{"compound": "211 MAX phase vanadium aluminum carbide", "system": "Pd(Al), substitution level 1/8", "method": "r2SCAN+rVV10", "average DOS within approximately ±0.4 eV of the Fermi level [states/eV per atom]": 0.586}
{"compound": "La₂NiN₂", "space_group": "I4/mmm, no. 139", "system": "C(N), substitution level 1/10", "method": "HSE06", "substitutional energy [eV]": 3.24}
{"compound": "Sr₈RuIrO₁₂", "space_group": "R-3, no. 148", "method": "BLYP", "net magnetic moment μ [μB/atom]": 0.14}
{"compound": "Ba3ZnO4", "space_group": "R-3c", "system": "neutral Ba vacancy, 32-atom cell", "method": "PBEsol", "total spin magnetic moment of the cell [μ_B]": 2, "maximum site-projected spin moment [μ_B]": 0.311}
{"compound": "AsNbO₄", "space_group": "P-1, no. 2", "system": "free-standing 2D crystal, 2-layer", "method": "r2SCAN+D3(BJ)-ATM", "hole conductivity effective mass (directional harmonic mean) [m₀]": 2.336}
{"compound": "Ni₂Fe₂CoPd₂", "space_group": "Pm, no. 6", "method": "TM", "net magnetic moment μ [μB/atom]": 1.34}
{"compound": "Ti3VC2", "space_group": "P63/mmc", "system": "W substituting for V, 1 in 8", "method": "SevenNet-0 (machine-learned potential)", "substitutional energy [eV]": -0.53}
{"compound": "RbCuO₂", "space_group": "C2/c, no. 15", "system": "Ba(Rb), substitution level 1/8", "method": "DSH", "remark": "doubtful", "calculated largest energy gap near the Fermi level [eV]": 1.317}
{"compound": "Ti₄Nb₄Mo₇Pb", "space_group": "Cmmm, no. 65", "system": "dopant pair: middle", "method": "PBEsol", "average DOS within approximately ±0.4 eV of the Fermi level [states/eV per atom]": 0.938}
{"compound": "Ca₂YAl₉", "space_group": "R-3m, no. 166", "system": "Ca(Al) (q = 0) (site 2 of 3), 48 atoms per supercell", "method": "PBEsol", "average DOS within approximately ±0.4 eV of the Fermi level [states/eV per atom]": 0.431}
{"compound": "ScFe₂SnO₆", "space_group": "R3, no. 146", "system": "Bi(Sn), substitution level 1/4", "method": "r²SCAN", "remark": "doubtful", "average DOS within approximately ±0.4 eV of the Fermi level [states/eV per atom]": 0.338, "total spin magnetic moment of the cell [μ_B]": 0.459}
{"compound": "Y2Pt4InGe3", "space_group": "C222", "system": "Sn substituting for Ge (8-fold site), 1 in 9", "method": "PBEsol", "substitutional energy [eV]": -0.08}
{"compound": "VPt₂Pd₆", "space_group": "Fmmm, no. 69", "method": "PBEsol", "θD^el [K]": 330.9}
{"compound": "Ti3Ru", "space_group": "Immm", "method": "LDA", "average DOS within approximately ±0.2 eV of the Fermi level [states/eV per atom]": 1.078, "mean Fermi velocity ⟨vF⟩ [10⁵ m/s]": 2.926, "shear modulus (VRH average) [GPa]": 77.09, "modulus of elasticity (Hill average) [GPa]": 200.6, "Poisson's ratio (Hill)": 0.301, "longitudinal sound speed in the polycrystalline material [km s⁻¹]": 6.267}
{"compound": "Mg₂Ga₅", "space_group": "I4/mmm, no. 139", "system": "V(Mg) (q = 0), Mg-rich case, periodic cell with 28 atoms", "method": "HSE06", "remark": "doubtful: it includes the strain energy of another functional's geometry", "energy of formation [eV]": 1.00}
{"compound": "Mg₂Cd₄S₂TeSe₃", "space_group": "C2, no. 5", "method": "PET-OMat-S (machine-learned potential)", "maximum zone-centre phonon frequency ω_max of the modelled cell [1/cm]": 241.4, "ΔH_mix relative to MgCd₂SSe₂ (Immm) and MgCd₂STe₂ (Immm) [meV atom⁻¹]": 5.037}